Ga4Sb3As (space group P-43m, #215); DFT-r2SCAN; volume: 27.3 Å³/atom